Computed values

DFT-r2SCAN predicts that Ag3As2AuCsRb (#8) (using the RbCsAg3AuP2 cell parameters) (remark: without LO-TO splitting) has a highest-frequency Γ mode without LO–TO splitting of 359 cm⁻¹.

SevenNet-0+D3(BJ) (machine-learned potential) predicts that GaLiO6Sn2 (#146) (remark: without LO-TO splitting) has a highest-frequency Γ mode without LO–TO splitting of 673 cm⁻¹.

DFT-PBEsol predicts that AlGaN2 (#31) (ε_biax = -4.5% in the (001) plane, all other strains zero) has a strain energy per atom of 77.12 meV atom⁻¹ and a ⟨σ_∥⟩ (tension positive) of -26.93 GPa.

DFT-PBEsol gives MgTe (#8) a mean electronic dielectric constant ε_∞ of 5.601 and a long-wavelength refractive index n_∞ averaged over polarisation directions of 2.367.